First-principles data

r2SCAN on HSE06 geometries predicts that a Cr_La center in A-type lanthana (charge 0, spin 3/2, about Cs symmetry, nucleus: La with 7 O at 2.36 to 2.80 Å, 3.97 Å from the atom with the most spin, mean of 2 alike) (remark: hardly checked against measurements for such a metal; the isotropic part lacks core polarization) has an isotropic HFCC for lanthanum-139 of 5.28 MHz and an anisotropic ¹³⁹La hyperfine coupling constant b (A∥ = a + 2b) of 0.43 MHz.